crystal; symmetry; case; theory; remark; result
As4In5P; #8; substitutional Ga impurity at the In site (site 2 of 5), 1 in every 15 substituted; DFT (PBEsol); doubtful; energy of substitution -0.17 eV
CoGeRuSi(100); #4; t_film = 9.3 Å; DFT (PBEsol); -; "density of states within about 0.2 eV of the Fermi energy 0.593 states/eV per atom; maximum local spin moment 0.002 Bohr magnetons"
Ti2NbAlC2 (titanium niobium aluminum carbide); #156; neutral Nb antisite on the Ti site (site 4 of 4), 48-atom supercell; DFT (PBE); -; "mean outward relaxation of the nearest neighbours around the defect 0.025 Å; maximum host-atom displacement Δr_max 0.034 Å"
GaAlN2; R3m; (11-20) surface, 9.4 Å film; DFT (PBE); doubtful: it includes the strain energy of another functional's geometry; surface energy σ 2.06 J m-2
Mg7La; P4/mmm; neutral Mg vacancy (site 3 of 4), under +2% of biaxial strain in the (001) plane, 64-atom cell, La-rich; DFT (PBEsol); doubtful; ΔE_f 0.31 eV
monoclinic O3W; #14; neutral O monovacancy (site 1 of 6), in the oxygen-rich limit, using a cell of 32 atoms; DFT (PBEsol); -; ΔE_f 4.25 eV
In2GaSb3; Imm2; (010) surface, 6.9 Å film; DFT (PBE); -; "mean nearest-neighbour (NN) spacing 2.780 Å; slab thickness d between the centres of the outermost atoms 4.973 Å; closest atom–atom distance 2.733 Å"
CaCd3Ge (calcium cadmium germanide); #129; -; DFT (PBEsol); -; "mass density 6.472 g/cm³; mean nearest-neighbour (NN) spacing 2.800 Å; unit cell dimension a 6.177 Å; c lattice constant 6.051 Å; average bond length from Ge to its 5 closest atoms 2.722 Å"